monoclinic InSc2P (C2/m) / HISS / density of states within about 0.4 eV of the Fermi energy 0.373 states/eV per atom